Computed values

phosphorus (P) [Cmce] (1 GPa) was studied in LDA, where its lowest Γ-point phonon frequency excluding acoustic modes (imaginary reported as negative) equals 69.97 cm⁻¹.

Within MACE-MPA-0 (machine-learned potential), Al₇Ag [Pmmm] is found to have a lowest Γ-point phonon frequency excluding acoustic modes (imaginary reported as negative) of 62.88 cm⁻¹.

Within PBE+D3(BJ), SiPCl [Ima2] is found to have a lowest Γ-point phonon frequency excluding acoustic modes (imaginary reported as negative) of 68.85 cm⁻¹, a one-third of the trace of the high-frequency dielectric tensor of 5.525 and a n_avg (long-wavelength limit, mean over directions) of 2.351.

Sc2NbO5 [Cmc21] was studied in MACE-MPA-0 (machine-learned potential), where its lowest Γ-point phonon frequency excluding acoustic modes (imaginary reported as negative) equals 96.50 cm⁻¹.

Within BLYP, TiZrBa₂O₆ [Fm3̄m] is found to have a lowest Γ-point phonon frequency excluding acoustic modes (imaginary reported as negative) of -67.01 cm⁻¹.

Within MACE-MPA-0 (machine-learned potential), BiRbSe₂ [R3̄m] is found to have a lowest Γ-point phonon frequency excluding acoustic modes (imaginary reported as negative) of 45.28 cm⁻¹.

Within PBEsol, hexagonal-diamond germanium [P6₃/mmc] (-2.25% [112̄0] uniaxial strain, lateral dimensions fixed) is found to have a lowest Γ-point phonon frequency excluding acoustic modes (imaginary reported as negative) of 46.49 cm⁻¹.

A 2D form of rhodium dioxide (RhO₂) (in-plane strain: -1%, biaxial) was studied in PBEsol, where its lowest Γ-point phonon frequency excluding acoustic modes (imaginary reported as negative) equals 469.7 cm⁻¹.

Within PBE, Pb2NbSnO6 [P4/mmm] is found to have a lowest Γ-point phonon frequency excluding acoustic modes (imaginary reported as negative) of -118.9 cm⁻¹.

Within EAM (force field), CuTi [P3m1] is found to have a lowest Γ-point phonon frequency excluding acoustic modes (imaginary reported as negative) of 34.68 cm⁻¹.

Within PBE, MnCdSe₂ [R3m] (remark: not the ground state) is found to have a lowest Γ-point phonon frequency excluding acoustic modes (imaginary reported as negative) of 40.13 cm⁻¹.

ω-zirconium was studied in PBEsol, where its lowest Γ-point phonon frequency excluding acoustic modes (imaginary reported as negative) equals 67.63 cm⁻¹.

Within rigid-ion Morse (force field), Al2O3 [R3m] is found to have a lowest Γ-point phonon frequency excluding acoustic modes (imaginary reported as negative) of 200.0 cm⁻¹.

NaAgSe [Pnma] was studied in PET-OMat-S (machine-learned potential), where its lowest Γ-point phonon frequency excluding acoustic modes (imaginary reported as negative) equals 33.84 cm⁻¹.

Within GFN1-xTB (tight binding), HfGa₄O₈ [C2/m] is found to have a lowest Γ-point phonon frequency excluding acoustic modes (imaginary reported as negative) of -35.17 cm⁻¹.

rutile GeO2 [P42/mnm] (+3% biaxial strain in the (001) plane) was studied in PBE, where its lowest Γ-point phonon frequency excluding acoustic modes (imaginary reported as negative) equals 162.8 cm⁻¹.

HgCdSeTe [I4̄m2] was studied in MACE-MPA-0 (machine-learned potential), where its lowest Γ-point phonon frequency excluding acoustic modes (imaginary reported as negative) equals 11.39 cm⁻¹.

Ga₂PtRh [P4/mmm] was studied in SevenNet-l3i5 (machine-learned potential), where its lowest Γ-point phonon frequency excluding acoustic modes (imaginary reported as negative) equals 48.71 cm⁻¹.

Cu₂Sc [I4/mmm] (15 GPa) was studied in RPBE, where its lowest Γ-point phonon frequency excluding acoustic modes (imaginary reported as negative) equals 197.3 cm⁻¹.

perovskite cesium calcium fluoride (applied [110]–[001] shear of +2.25%) was studied in PBEsol, where its lowest Γ-point phonon frequency excluding acoustic modes (imaginary reported as negative) equals 80.26 cm⁻¹, its one-third of the trace of the high-frequency dielectric tensor equals 2.399 and its n_avg (long-wavelength limit, mean over directions) equals 1.549.

MoMg₂N₂Cl [P6̄m2] was studied in PET-MAD-S 1.6 (machine-learned potential), where its lowest Γ-point phonon frequency excluding acoustic modes (imaginary reported as negative) equals -52.75 cm⁻¹.

Within MACE-MPA-0 (machine-learned potential), SnPbLi [P6₃/mmc] is found to have a lowest Γ-point phonon frequency excluding acoustic modes (imaginary reported as negative) of -25.51 cm⁻¹.

Al₄TeSe₂S [P3m1] was studied in PBE+D3(BJ), where its lowest Γ-point phonon frequency excluding acoustic modes (imaginary reported as negative) equals 22.81 cm⁻¹, its one-third of the trace of the high-frequency dielectric tensor equals 7.152 and its n_avg (long-wavelength limit, mean over directions) equals 2.674.

Zr₂CN [P4/mmm] (uniaxial [001] strain of +1.5%) was studied in LDA, where its lowest Γ-point phonon frequency excluding acoustic modes (imaginary reported as negative) equals 215.2 cm⁻¹.

Ge₂Si [Imm2] (8 GPa) was studied in PBEsol, where its lowest Γ-point phonon frequency excluding acoustic modes (imaginary reported as negative) equals 72.49 cm⁻¹.

Mg₂AsI [R3m] (uniaxial [112̄0] strain of +1.5%) was studied in MACE-MPA-0 (machine-learned potential), where its lowest Γ-point phonon frequency excluding acoustic modes (imaginary reported as negative) equals 49.96 cm⁻¹.

Within PBE+D3(BJ), HfPtS4 [P2/m] is found to have a lowest Γ-point phonon frequency excluding acoustic modes (imaginary reported as negative) of -83.71 cm⁻¹.

Within PET-OMAD-S (machine-learned potential), PdLi [P6̄m2] (under biaxial strain of +3% in the (101̄0) plane, other dimensions fixed) is found to have a lowest Γ-point phonon frequency excluding acoustic modes (imaginary reported as negative) of 152.7 cm⁻¹.

Within SevenNet-0 (machine-learned potential), InGaAsSb [R3m] (uniaxial [0001] strain of +1.5%) is found to have a lowest Γ-point phonon frequency excluding acoustic modes (imaginary reported as negative) of 50.29 cm⁻¹.

In2O [Pn-3m] was studied in PBE, where its lowest Γ-point phonon frequency excluding acoustic modes (imaginary reported as negative) equals -87.18 cm⁻¹.

Within rev-vdW-DF2, germanium monosulfide (GeS) [R3m] (ε_biax = -2% in the (0001) plane) is found to have a lowest Γ-point phonon frequency excluding acoustic modes (imaginary reported as negative) of 147.0 cm⁻¹.

Within PBEsol, a 2D form of niobium diselenide (NbSe₂) is found to have a lowest Γ-point phonon frequency excluding acoustic modes (imaginary reported as negative) of 122.6 cm⁻¹.